Calculated properties

r²SCAN run on W8O25 (P-4) (remark: the magnetic order is undecided) finished: net magnetic moment μ = 0.03 Bohr magnetons per atom
r²SCAN run on InTaO3 (Pm-3m, no. 221) finished: volume per atom = 13.2 Å^3/atom